a single Cu adatom at a close-packed step of fcc Co(100) / RPBE / distance to the closest Co atom at the foot of the step 2.47 angstrom / adatom Bader charge at the step's foot -0.06 e / magnitude of the Hirshfeld spin moment at the step's foot 0.05 μB